DFT results

With r2SCAN, we obtain for an Er substitutional on Ga (ErGa) in indium gallium zinc oxide (ZnInGaO4) (R3m, No. 160) (modeled as ordered, uncharged defect) an off-centre shift of erbium relative to the lattice site of 0.04 Å.